## MgO, Gd_Mg center, in the q = +1 charge state
r²SCAN results
Gd–O interatomic distance (6 closest O neighbours): 2.21 angstrom
longitudinal force constant ΦL(Gd–O) for the 6 O atoms nearest to Gd: 7.2 eV/Å²